DFT results

Mg2PbSb4Si (No. 82), biaxial ε∥ = +0.8%, (001) plane by PET-MAD-S 1.6+D3(BJ) (machine-learned potential) → strain energy 0.637 meV atom⁻¹, average in-plane normal stress (+ tensile, − compressive) 0.388 GPa
Cd3MgSeTe3 (No. 25), +1% [010] uniaxial strain by PBEsol → volume per atom 32.3 A^3/atom
C2GaInMn6 (No. 225), -1% [001] uniaxial strain by HISS → computed energy band gap 0.00 eV
Al2InP3 (No. 119), pressurized to 4 GPa by r2SCAN → ΔV/V0 -4.289 %
Ca2SnTe3 (No. 71) by TASK → computed energy band gap 1.61 eV
Al3Ga4Sb7 (No. 160) by r2SCAN → harmonic mean of the directional hole effective masses 0.119 m_0
BeLi2S4Sn (No. 82), at the lattice parameters of Li2BeSnSe4 by r2SCAN → average nearest-neighbour interatomic distance 2.341 Å, average distance from the S site to the atoms in its nearest-neighbour shell 2.202 Å
Si7Sn (No. 115), biaxial ε∥ = -1%, (001) plane by HSE12s → computed minimum vertical band gap 0.869 eV
Ag2SeO4 (Fddd), on the lattice of Ag2SO4 by HSE06 → computed energy band gap 1.87 eV
AgAsLi2S4 (No. 121) by r2SCAN → computed energy band gap 1.73 eV
SnTe (No. 166), biaxial ε∥ = +0.75%, (0001) plane by HSE06 → computed energy band gap 0.00 eV; vs experiment: unstrained SnTe (NaCl type, Fm-3m): band gap 0.18 eV (at L)
Ga3Hf2Rh6Zr (No. 71) by r2SCAN+SOC → E_form -0.97 eV/atom
alpha-Zn2V2O7 (C2/c), +2% biaxial strain in the (001) plane by HSE06 → computed minimum vertical band gap 4.218 eV
CsH6InRu (No. 149) by r2SCAN+D3(BJ)-ATM → computed energy band gap 2.47 eV
B4PAsSb2 (R3m), -1% uniaxial strain along [11-20] by PET-OMAD-S+D3(BJ) (machine-learned potential) → lowest optical phonon frequency at Γ (imaginary shown as negative) 73.88 cm⁻¹
Al7As3P2Sb2 (No. 160) by r2SCAN → lowest optical phonon frequency at Γ (imaginary shown as negative) 38.49 cm⁻¹, mean κ_lat (T = 300 K) 31.21 W/(m·K), in-plane (⊥ c) lattice thermal conductivity at 300 K 38.47 W/(m·K), lattice thermal conductivity (κxx + κyy + κzz)/3 at 300 K with one isotope per element 31.52 W/(m·K)